Simulation summary

Crystal & Space group & System & Theory & Result \\
\hline
CoFeReGe & F$\bar{4}$3m & - & HISS & net magnetic moment 1.00 μB/atom \\
CoRuMoNb & F$\bar{4}$3m & uniaxially strained by -1.2% along [111] & GGA-PBEsol & calculated band gap 0.00 eV \\